Calculated properties

LAK run on orthorhombic LaYAg₂O₂ (Imma) (remark: doubtful: it includes the strain energy of another functional's geometry) finished: LaAgO–YAgO mixing energy (P4/nmm endmembers as reference) = 10.21 meV atom⁻¹